{"formula": "ordered Zr0.5Ti0.5Si", "sg": "Pmc21", "case": "In_Si center (next to 2 Si, 3 Ti and 4 Zr), 1/16 substitution", "xc": "PBE", "mean density of states in a window of roughly ±0.4 eV centred on EF [states/eV per atom]": 0.390}
{"formula": "B1 GaAs", "xc": "LDA", "remark": "doubtful", "mean density of states in a window of roughly ±0.4 eV centred on EF [states/eV per atom]": 0.482}
{"formula": "W2MoN3", "sg": "P-6m2", "case": "O substituting for N (next to 6 W), under +2% of biaxial strain in the (0001) plane, 1 in 12", "xc": "r²SCAN", "mean density of states in a window of roughly ±0.4 eV centred on EF [states/eV per atom]": 0.492}
{"formula": "CsAg4Se3", "sg": "P4/mmm", "xc": "vdW-DF-C09", "mean density of states in a window of roughly ±0.4 eV centred on EF [states/eV per atom]": 0.383}
{"formula": "NbO", "sg": "Pm-3m", "case": "Sb substituting for Nb, 16.7% Sb", "xc": "PBEsol", "mean density of states in a window of roughly ±0.4 eV centred on EF [states/eV per atom]": 0.382}
{"formula": "A15 Cr3Si", "case": "Nb_Cr center, dopant: Nb, 16.7%", "xc": "LDA (VWN)", "mean density of states in a window of roughly ±0.4 eV centred on EF [states/eV per atom]": 0.658}
{"formula": "TaWSe2Te2", "sg": "P3m1", "case": "Sb substituting for Te (next to 3 Ta), 1 in 8", "xc": "LDA", "remark": "doubtful: the average over energy may be far from the value at the Fermi level itself, and can even change the other way", "mean density of states in a window of roughly ±0.4 eV centred on EF [states/eV per atom]": 0.398}
{"formula": "LaCrAsS", "sg": "P4/nmm", "xc": "PBE", "mean density of states in a window of roughly ±0.4 eV centred on EF [states/eV per atom]": 0.252, "largest local magnetic moment (spin contribution) [Bohr magnetons]": 3.563}
{"formula": "Janus PtSSe", "case": "S_i^{0} center, periodic cell with 27 atoms", "xc": "PBE", "mean density of states in a window of roughly ±0.4 eV centred on EF [states/eV per atom]": 0.279}
{"formula": "ordered Sn0.75Si1.25C", "sg": "Pm", "xc": "rSCAN", "mean density of states in a window of roughly ±0.4 eV centred on EF [states/eV per atom]": 0.240}
{"formula": "Be2MnCo", "sg": "Fm-3m", "xc": "LDA", "mean density of states in a window of roughly ±0.4 eV centred on EF [states/eV per atom]": 0.484, "spin polarization near the Fermi level [%]": -28.86, "largest local magnetic moment (spin contribution) [Bohr magnetons]": 2.346}
{"formula": "ordered Ta0.5Nb0.5SeTe", "sg": "P-6m2", "xc": "r²SCAN", "remark": "doubtful", "mean density of states in a window of roughly ±0.4 eV centred on EF [states/eV per atom]": 0.757}
{"formula": "Ti2HfCN2", "sg": "Immm", "case": "Bi_Ti center, dopant: Bi, 25%", "xc": "r²SCAN", "mean density of states in a window of roughly ±0.4 eV centred on EF [states/eV per atom]": 0.366}
{"formula": "PdCo3Si8", "sg": "Cmmm", "case": "N_i^{0} center, periodic cell with 24 atoms", "xc": "LDA", "mean density of states in a window of roughly ±0.4 eV centred on EF [states/eV per atom]": 0.240}
{"formula": "Hf4C3N", "sg": "R-3m", "xc": "revPBE+D3(BJ)", "mean density of states in a window of roughly ±0.4 eV centred on EF [states/eV per atom]": 0.150}
{"formula": "AgCuNiSn", "sg": "Pmm2", "case": "In_Sn center (site 2 of 2), dopant: In, 12.5%", "xc": "LDA", "mean density of states in a window of roughly ±0.4 eV centred on EF [states/eV per atom]": 0.430}
{"formula": "LaYPt4Si4", "sg": "Cmmm", "case": "Si_Pt^{0} center (site 1 of 2), periodic cell with 30 atoms", "xc": "r²SCAN", "mean density of states in a window of roughly ±0.4 eV centred on EF [states/eV per atom]": 0.351}
{"formula": "ScHfAg2", "sg": "P4/mmm", "xc": "PBEsol", "mean density of states in a window of roughly ±0.4 eV centred on EF [states/eV per atom]": 1.069}
{"formula": "Ta3VO8", "sg": "Cmmm", "xc": "WC", "mean density of states in a window of roughly ±0.4 eV centred on EF [states/eV per atom]": 0.392, "spin polarization near the Fermi level [%]": 23.93, "largest local magnetic moment (spin contribution) [Bohr magnetons]": 2.236}
{"formula": "ordered Zr0.5Ti0.5O", "sg": "P321", "xc": "PBE", "mean density of states in a window of roughly ±0.4 eV centred on EF [states/eV per atom]": 0.172}
{"formula": "AuAg9In2", "sg": "P4/mmm", "case": "Au_In^{0} center, periodic cell with 24 atoms", "xc": "PBEsol", "remark": "doubtful", "mean density of states in a window of roughly ±0.4 eV centred on EF [states/eV per atom]": 0.259}
{"formula": "C15 ZrMn2", "sg": "Fd-3m", "xc": "PBEsol", "mean density of states in a window of roughly ±0.4 eV centred on EF [states/eV per atom]": 1.228, "spin polarization near the Fermi level [%]": 25.92, "largest local magnetic moment (spin contribution) [Bohr magnetons]": 0.807}
{"formula": "Be4CuZn", "sg": "F-43m", "case": "Pt substituting for Cu, 25% Pt", "xc": "PBEsol", "mean density of states in a window of roughly ±0.4 eV centred on EF [states/eV per atom]": 0.134}
{"formula": "Hf3TaNb2N6", "sg": "P3m1", "case": "S_N center (site 1 of 6), dopant: S, 16.7%", "xc": "vdW-DF-C09", "mean density of states in a window of roughly ±0.4 eV centred on EF [states/eV per atom]": 0.328}